Calculated properties

Cu11In9 (P2/m) by r2SCAN => magnetic moment 0.00 μB/atom
BaAgTeF (#129) by r2SCAN+rVV10 => volume 24.6 Å³/atom
CdSb2 (#98), interstitial mercury atom by the study of a defect (r2SCAN+rVV10, against HSE06's band edges) => defect's formation energy in mid-gap, under the growth that favours it -0.28 eV, interstitial's formation energy in mid-gap, from its element -0.28 eV
PdW7Se16 (#1) by HSE06 => calculated band gap 0.41 eV
Sr2SiS4 (#4) by r2SCAN+rVV10 => shear modulus 20 GPa, Young's modulus 52 GPa
Sr3BiBr3 (#221) by HSE06 => calculated band gap 2.18 eV
Ag2CuPSe4 (#82) by r2SCANh => volume 23.3 Å³/atom
Pt2TiSi (#62) by r2SCAN => density 12.74 g/cm³, energy above competing phases 80 meV/atom, cohesive energy 6.09 eV/atom, states at Fermi level 0.35 per eV per atom
Sc5Sn3(11-22) (#193) by r2SCAN => work function 3.69 eV
BaMg6Ge2 (#123), interstitial phosphorus atom by r2SCAN => binding energy of one added P atom 0.44 eV, volume that one added P atom takes up 26.7 Å³, change of the cell's net moment with one P atom added 0.00 μB
PbCu16Si7Se16S8 (Pm) by r2SCANh => magnetic moment 0.00 μB/atom
AgZnGaSe3(101) (#9) by r2SCAN => surface energy 0.38 J/m2